DFT results

1. Ag5Al4In2LiSe12 [I-4, tetragonal]: r2SCAN+D3(BJ) formation energy referenced to the I-4 phases of Ag3InAl2Se6 and Li3InAl2Se6 -0.384 meV per atom